First-principles data

DFT (LDA) gives KSnP (P63mc) a mean electron mass of 0.13 m_e.